First-principles data

At the r2SCAN level, FeAl3Si2 (Pbcn) shows a compressive thermal stress along a per unit temperature rise in a fixed cell at 300 K of 3.7 MPa/K, a temperature derivative of thermal pressure in the b direction at 300 K of 3.7 MPa/K and a temperature derivative of thermal pressure in the c direction at 300 K of 4.2 MPa/K.

At the r2SCAN+rVV10 level, alpha-Bi2Se3 shows a compressive thermal stress along a per unit temperature rise in a fixed cell at 300 K of 1.8 MPa/K, a temperature derivative of thermal pressure in the b direction at 300 K of 1.8 MPa/K and a temperature derivative of thermal pressure in the c direction at 300 K of 1.1 MPa/K.

At the r2SCAN level, BaSrTa2O7 (Immm) shows a compressive thermal stress along a per unit temperature rise in a fixed cell at 300 K of 3.3 MPa/K, a temperature derivative of thermal pressure in the b direction at 300 K of 3.5 MPa/K and a temperature derivative of thermal pressure in the c direction at 300 K of 3.1 MPa/K.

At the r2SCAN level, V3GeC (Cmcm) shows a compressive thermal stress along a per unit temperature rise in a fixed cell at 300 K of 3.9 MPa/K, a temperature derivative of thermal pressure in the b direction at 300 K of 5.7 MPa/K and a temperature derivative of thermal pressure in the c direction at 300 K of 5.3 MPa/K.

At the r2SCAN level, Sc3SnO (P4/mbm) shows a compressive thermal stress along a per unit temperature rise in a fixed cell at 300 K of 4.3 MPa/K, a temperature derivative of thermal pressure in the b direction at 300 K of 4.3 MPa/K and a temperature derivative of thermal pressure in the c direction at 300 K of 2.2 MPa/K.

At the r2SCAN+rVV10 level, chalcopyrite AgGaTe2 shows a compressive thermal stress along a per unit temperature rise in a fixed cell at 300 K of 1.2 MPa/K, a temperature derivative of thermal pressure in the b direction at 300 K of 1.2 MPa/K and a temperature derivative of thermal pressure in the c direction at 300 K of 0.90 MPa/K.

At the r2SCAN level, GaAl7O12 (R-3) shows a compressive thermal stress along a per unit temperature rise in a fixed cell at 300 K of 4.2 MPa/K, a temperature derivative of thermal pressure in the b direction at 300 K of 4.2 MPa/K and a temperature derivative of thermal pressure in the c direction at 300 K of 4.2 MPa/K.

At the r2SCAN level, GaAl3O6 (R-3) shows a compressive thermal stress along a per unit temperature rise in a fixed cell at 300 K of 4.3 MPa/K, a temperature derivative of thermal pressure in the b direction at 300 K of 4.3 MPa/K and a temperature derivative of thermal pressure in the c direction at 300 K of 4.4 MPa/K.

At the r2SCAN level, CoGa3 (P42/mnm) shows a compressive thermal stress along a per unit temperature rise in a fixed cell at 300 K of 3.6 MPa/K, a temperature derivative of thermal pressure in the b direction at 300 K of 3.6 MPa/K and a temperature derivative of thermal pressure in the c direction at 300 K of 2.7 MPa/K.

At the r2SCAN level, 4H-ZnS (P63mc) shows a compressive thermal stress along a per unit temperature rise in a fixed cell at 300 K of 1.7 MPa/K, a temperature derivative of thermal pressure in the b direction at 300 K of 1.7 MPa/K and a temperature derivative of thermal pressure in the c direction at 300 K of 1.7 MPa/K.

At the r2SCAN level, Bi2Al4O9 (Pbam) shows a compressive thermal stress along a per unit temperature rise in a fixed cell at 300 K of 1.2 MPa/K, a temperature derivative of thermal pressure in the b direction at 300 K of 1.9 MPa/K and a temperature derivative of thermal pressure in the c direction at 300 K of 1.8 MPa/K.

According to r2SCAN, BaRh2B2 (I4/mmm) has a compressive thermal stress along a per unit temperature rise in a fixed cell at 300 K of 2.5 MPa/K, a temperature derivative of thermal pressure in the b direction at 300 K of 2.5 MPa/K and a temperature derivative of thermal pressure in the c direction at 300 K of 2.3 MPa/K.

According to r2SCAN, Cu2ScO4 (I41/a) has a compressive thermal stress along a per unit temperature rise in a fixed cell at 300 K of 4.1 MPa/K, a temperature derivative of thermal pressure in the b direction at 300 K of 4.1 MPa/K and a temperature derivative of thermal pressure in the c direction at 300 K of 4.6 MPa/K.

According to r2SCAN, Sc2GeSe (R-3m) has a compressive thermal stress along a per unit temperature rise in a fixed cell at 300 K of 2.7 MPa/K, a temperature derivative of thermal pressure in the b direction at 300 K of 2.7 MPa/K and a temperature derivative of thermal pressure in the c direction at 300 K of 2.9 MPa/K.

At the r2SCAN level, BaNb7O9 (P4/mmm) shows a compressive thermal stress along a per unit temperature rise in a fixed cell at 300 K of 4.0 MPa/K, a temperature derivative of thermal pressure in the b direction at 300 K of 4.0 MPa/K and a temperature derivative of thermal pressure in the c direction at 300 K of 3.8 MPa/K.

At the r2SCAN level, LaLuO3 (Pnma) shows a compressive thermal stress along a per unit temperature rise in a fixed cell at 300 K of 3.1 MPa/K, a temperature derivative of thermal pressure in the b direction at 300 K of 3.0 MPa/K and a temperature derivative of thermal pressure in the c direction at 300 K of 4.2 MPa/K.

According to r2SCAN, CuGeAsSe (R3m) has a compressive thermal stress along a per unit temperature rise in a fixed cell at 300 K of 1.8 MPa/K, a temperature derivative of thermal pressure in the b direction at 300 K of 1.8 MPa/K and a temperature derivative of thermal pressure in the c direction at 300 K of 2.1 MPa/K.

According to r2SCAN, MgPtSi (Pnma) has a compressive thermal stress along a per unit temperature rise in a fixed cell at 300 K of 5.0 MPa/K, a temperature derivative of thermal pressure in the b direction at 300 K of 5.6 MPa/K and a temperature derivative of thermal pressure in the c direction at 300 K of 4.1 MPa/K.

According to r2SCAN, Ta5Ga3 (I4/mcm) has a compressive thermal stress along a per unit temperature rise in a fixed cell at 300 K of 4.1 MPa/K, a temperature derivative of thermal pressure in the b direction at 300 K of 4.1 MPa/K and a temperature derivative of thermal pressure in the c direction at 300 K of 4.5 MPa/K.

According to r2SCAN, Ag2GeS3 (Cmc21) has a compressive thermal stress along a per unit temperature rise in a fixed cell at 300 K of 1.2 MPa/K, a temperature derivative of thermal pressure in the b direction at 300 K of 1.8 MPa/K and a temperature derivative of thermal pressure in the c direction at 300 K of 0.51 MPa/K.

According to r2SCAN, CaCuO2 (P4/mmm) has a compressive thermal stress along a per unit temperature rise in a fixed cell at 300 K of 4.7 MPa/K, a temperature derivative of thermal pressure in the b direction at 300 K of 4.7 MPa/K and a temperature derivative of thermal pressure in the c direction at 300 K of 5.3 MPa/K.

At the r2SCAN level, SrHfO3 (Pnma) shows a compressive thermal stress along a per unit temperature rise in a fixed cell at 300 K of 2.8 MPa/K, a temperature derivative of thermal pressure in the b direction at 300 K of 4.2 MPa/K and a temperature derivative of thermal pressure in the c direction at 300 K of 4.6 MPa/K.

At the r2SCAN level, beta-TeO3 shows a compressive thermal stress along a per unit temperature rise in a fixed cell at 300 K of 2.3 MPa/K, a temperature derivative of thermal pressure in the b direction at 300 K of 2.3 MPa/K and a temperature derivative of thermal pressure in the c direction at 300 K of 2.9 MPa/K.

At the r2SCAN+rVV10 level, 3R-MoSe2 (R3m) shows a compressive thermal stress along a per unit temperature rise in a fixed cell at 300 K of 1.7 MPa/K, a temperature derivative of thermal pressure in the b direction at 300 K of 1.7 MPa/K and a temperature derivative of thermal pressure in the c direction at 300 K of 0.62 MPa/K.

At the r2SCAN level, Ca2Rh5B4 (Fmmm) shows a compressive thermal stress along a per unit temperature rise in a fixed cell at 300 K of 4.7 MPa/K, a temperature derivative of thermal pressure in the b direction at 300 K of 3.5 MPa/K and a temperature derivative of thermal pressure in the c direction at 300 K of 4.3 MPa/K.

At the r2SCAN level, MgB9N (R-3m) shows a compressive thermal stress along a per unit temperature rise in a fixed cell at 300 K of 2.6 MPa/K, a temperature derivative of thermal pressure in the b direction at 300 K of 2.6 MPa/K and a temperature derivative of thermal pressure in the c direction at 300 K of 2.9 MPa/K.

According to r2SCAN, 4H-SiC has a compressive thermal stress along a per unit temperature rise in a fixed cell at 300 K of 1.7 MPa/K, a temperature derivative of thermal pressure in the b direction at 300 K of 1.7 MPa/K and a temperature derivative of thermal pressure in the c direction at 300 K of 1.6 MPa/K.

According to r2SCAN, Hf2ON2 (I4/mmm) has a compressive thermal stress along a per unit temperature rise in a fixed cell at 300 K of 0.61 MPa/K, a temperature derivative of thermal pressure in the b direction at 300 K of 0.61 MPa/K and a temperature derivative of thermal pressure in the c direction at 300 K of -0.07 MPa/K.

At the r2SCAN level, La2Zn6Ge3 (P-62m) shows a compressive thermal stress along a per unit temperature rise in a fixed cell at 300 K of 3.9 MPa/K, a temperature derivative of thermal pressure in the b direction at 300 K of 3.9 MPa/K and a temperature derivative of thermal pressure in the c direction at 300 K of 4.2 MPa/K.

According to r2SCAN+rVV10, CdI2-type TiTe2 has a compressive thermal stress along a per unit temperature rise in a fixed cell at 300 K of 1.8 MPa/K, a temperature derivative of thermal pressure in the b direction at 300 K of 1.8 MPa/K and a temperature derivative of thermal pressure in the c direction at 300 K of 1.2 MPa/K.

At the r2SCAN level, tetragonal BaO2 shows a compressive thermal stress along a per unit temperature rise in a fixed cell at 300 K of 6.6 MPa/K, a temperature derivative of thermal pressure in the b direction at 300 K of 6.6 MPa/K and a temperature derivative of thermal pressure in the c direction at 300 K of 3.3 MPa/K.

According to r2SCAN, Hf2Si (I4/mcm) has a compressive thermal stress along a per unit temperature rise in a fixed cell at 300 K of 2.7 MPa/K, a temperature derivative of thermal pressure in the b direction at 300 K of 2.7 MPa/K and a temperature derivative of thermal pressure in the c direction at 300 K of 3.7 MPa/K.